Calculated properties

- LiEu2CuN2 (P4_2/mnm): r2SCAN total magnetic moment per atom 2.33 μB per atom
- ScW2B6 (R-3m): PBE total magnetic moment per atom 0.00 μB per atom